First-principles data

crystal, symmetry, theory, result
NiMoO4·H2O, C2/c, HSE06 hybrid DFT, calculated smallest direct gap 4.34 eV
CuZnP2O7, P-1, r2SCAN meta-GGA, density of states effective mass for electrons 16 m₀; NC (300 K) 1.5e+21 per cm³; spacing of the two lowest conduction bands in the spin channel of the CBM 0.02 eV; effective hole mass 7.9 m₀; hole DOS effective mass 7.1 m₀; effective density of states for holes at T = 300 K 4.7e+20 per cm³
Y8Ge3AsTe3, R-3m, r²SCAN+rVV10, ⟨q_Bader⟩(Y) 1.61 e; ⟨q_Bader⟩(Ge) -2.20 e; ⟨q_Bader⟩(As) -1.89 e; ⟨q_Bader⟩(Te) -1.48 e
(C4H6O4)(CH4N2S)2, P-1, r²SCAN+rVV10, electron effective mass at 11° from [111] 2.2 m₀; electron effective mass at 2° from [11−1] 8.1 m₀
CaLaAgTe3, P2_1/m, r²SCAN+rVV10, energy separation between the two highest valence bands 0.01 eV
BaBiVO5, P-1, r2SCAN meta-GGA, energy separation between the two highest valence bands 0.48 eV
RbTiF4, P4/mbm, HSE06 hybrid DFT, calculated VBM–CBM gap 3.4 eV
Ca2In8Ga, P4/mmm, r2SCAN meta-GGA, number of electrons in occupied 4p states per Ga atom 2.2; occupied Ga 4p band centre relative to EF -4.09 eV